Calculated properties

compound & case & method & remark & result \\
\hline
otherwise clean Si(001)-2x1 strained in plane by −1.5% & reaction BH2* → BH* + H* (decomposition of an adsorbed fragment; the group's H moves to a surface Si atom that is three or more bonds from its site, and its B atom bonds to a surface Si atom that is two bonds from its site) at the two atoms of one dimer (Si-BH2 and Si-H), 2.29 nm² cell & transition-state theory on RPBE//r²SCAN+rVV10 & r2SCAN+rVV10 missed its lab check on barriers; a lower path may exist; a state with two lone dangling bonds may have a lower, spin-polarized form; the surface rearranged as it relaxed & log10 of the rate constant of crossing the barrier in s⁻¹ (from the start of the path, 400 °C) 0.9; log10 of the rate constant of crossing the barrier in s⁻¹ (from the start of the path, 600 °C) 3.9; log10 of the rate constant of crossing the barrier in s⁻¹ (from the start of the path, 800 °C) 5.7; log10 of the rate constant of crossing the barrier in s⁻¹ (from the start of the path, 1000 °C) 7.0 \\
otherwise H-covered Si(001)-2×1 & reaction Si2H5* → SiH* + SiH4(g) (elimination from an adsorbed fragment; the group's SiH3 leaves with one of its own H atoms) at the two atoms of one dimer (Ge-Si2H5 and Ge-H), 2.36 nm² cell & transition-state theory on HSE06-D3(BJ)//r²SCAN+rVV10 & not checked against measurements; the products lie above the transition state & log10 of the rate constant of crossing the barrier in s⁻¹ (from the start of the path, 400 °C) -0.2; log10 of the rate constant of crossing the barrier in s⁻¹ (from the start of the path, 600 °C) 3.0; log10 of the rate constant of crossing the barrier in s⁻¹ (from the start of the path, 800 °C) 5.0; log10 of the rate constant of crossing the barrier in s⁻¹ (from the start of the path, 1000 °C) 6.4 \\
hydroxylated α-cristobalite SiO$_2$(101) (4.9 OH/nm², single silanols) & etch step (*O)2(*S)SiF + HF(g) + H2O(g) → (*O)2SiF2 + *SH + H2O(g) (HF breaking the Si-S back bond, with H2O as the proton's relay; S in place of one of the site's O neighbours), 1.63 nm² cell & transition-state theory on HSE06-D3(BJ)//r²SCAN+rVV10 with a CCSD(T) cluster correction & r2SCAN+rVV10 missed its lab check on barriers; the products lie above the transition state & log10 of the rate constant of crossing the barrier in s⁻¹ (from the adsorbed state, 25 °C) -7.8; log10 of the rate constant of crossing the barrier in s⁻¹ (from the adsorbed state, 250 °C) 0.6; log10 of the rate constant of crossing the barrier in s⁻¹ (from the adsorbed state, 600 °C) 5.2 \\